Simulation summary

DFT (r2SCAN) gives Cu3IrCd8 (Pm-3m) a density of states N(E) averaged over approximately EF ± 0.4 eV of 0.386 states/eV per atom.
r2SCAN+SOC predicts that GaTi3N2 (P63/mmc, no. 194) (external pressure of 10 GPa) has a density of states N(E) averaged over approximately EF ± 0.4 eV of 0.447 states/eV per atom.
DFT (LDA) predicts that AgTi2 (Cmmm, no. 65) has a density of states N(E) averaged over approximately EF ± 0.4 eV of 1.606 states/eV per atom and a maximum local spin moment of 0.000 μB.
rVV10 gives ReMoNb2Se8 (P3m1, no. 156) ((0001) biaxial strain, ε∥ = -3%, ε⊥ = 0) a density of states N(E) averaged over approximately EF ± 0.4 eV of 0.611 states/eV per atom, a strain energy of 22.59 meV per atom and a mean in-plane stress (negative in compression) of -5.351 GPa.
r2SCAN+rVV10 gives MoTiSeTe3 (P-6m2, no. 187) (in the NbMoSeTe3 lattice) a density of states N(E) averaged over approximately EF ± 0.4 eV of 0.438 states/eV per atom.
DFT (PBEsol) gives ordered NbPtGe0.5Si0.5 (Pmc21, no. 26) (in the Nb2Ni2GeSi lattice) a density of states N(E) averaged over approximately EF ± 0.4 eV of 0.522 states/eV per atom.
DFT (PBEsol) gives Au8In2SnPbSb4 (Cmmm) a density of states N(E) averaged over approximately EF ± 0.4 eV of 0.432 states/eV per atom.
DFT (r2SCAN) gives Rh6W7 (R-3m, no. 166) a density of states N(E) averaged over approximately EF ± 0.4 eV of 0.701 states/eV per atom.